First-principles data

1. SiO2 on strained Si0.75Ge0.25(001), lattice-matched in-plane to Si, Si dangling bond (backed by two Si and one Ge, a centre of the Pb family) near the interface, 0.9 Å into the Si0.75Ge0.25 from interface 1, total charge -1, reaction: Si-H → bare Si + H in a nearby bond: DFT-HSE06 (remark: one path at one site in one model; the bonds that change differ from those named; this method missed its lab check) energy of the transition state relative to the neutral passivated site alone and an electron at the conduction edge of Si0.75Ge0.25 2.69 eV
2. trivalent silicon defect (neighbors: 2 Ge + 1 Si) near the interface of Si-lattice-matched strained Si0.75Ge0.25(001) with a HfO2-on-SiO2 dielectric, 0.6 Å into the Si0.75Ge0.25 from interface 4, the lower (001) face of Si0.75Ge0.25 against SiO2, total charge -1, reaction: Si-H → bare Si + H in a nearby bond: DFT-r2SCAN (remark: one path at one site in one model; the bonds that change differ from those named; the same calculation in HSE06 missed its lab check) energy of the transition state relative to the neutral passivated site alone and an electron at the conduction edge of Si0.75Ge0.25 2.61 eV, energy of the final state relative to the neutral passivated site alone and an electron at the conduction edge of Si0.75Ge0.25 2.16 eV